Calculated properties

Calculations on an O atom (bonded to 1 In and 3 Zn; 3.02 Å from the defect) at an O vacancy holding two H (charge 0; as two H on metals; the missing O was bonded to 1 In and 2 Zn; nearest metals Zn at 2.0 Å, In at 2.1 Å, Zn at 2.3 Å, In at 3.4 Å and In at 3.4 Å) in amorphous In-Zn oxide (In:Zn = 2:1) with LAK on r2SCAN geometries (remark: such values missed their lab check; a learned potential made the glass) yield a NQCC C_Q for ¹⁷O of 2.51 MHz.
Calculations on an O atom (bonded to 1 Ga and 3 Zn at 1.94 to 2.05 Å) in amorphous oxide with a metal composition of In:Ga:Zn = 2:1:3 (quenched structure 5, no defects) with LAK on r2SCAN geometries (remark: such values missed their lab check; a learned potential made the glass) yield a NQCC C_Q for ¹⁷O of -2.16 MHz.
With LAK on r2SCAN geometries, we obtain for an O atom (bonded to 4 In; 3.81 Å from the defect) at an O vacancy (charge +2; the missing O was bonded to 2 In and 1 Ga; nearest metals Ga at 2.6 Å, In at 2.6 Å, In at 2.8 Å, In at 3.2 Å and In at 3.4 Å) in amorphous In-Ga oxide (In:Ga = 2:1) (remark: such values missed their lab check; a learned potential made the glass; includes a lasting rearrangement of the glass) a NQCC C_Q for ¹⁷O of -2.81 MHz.
With HSE06 on r2SCAN geometries, we obtain for an O atom (bonded to 3 In and 1 Zn; 3.35 Å from the defect) at an O vacancy holding one H (charge -1; as H on metal; the missing O was bonded to 2 In and 2 Zn; nearest metals Zn at 1.9 Å, In at 1.9 Å, Zn at 2.1 Å, In at 2.4 Å and Zn at 2.7 Å) in amorphous In-Zn oxide (In:Zn = 1:3) (remark: such values missed their lab check; a learned potential made the glass; it may ionize in a larger cell; metals trap two of the electrons, and in HSE06 such forms are almost never as stable as charge +1; the sign means little, as η is near 1) a NQCC C_Q for ¹⁷O of -3.95 MHz.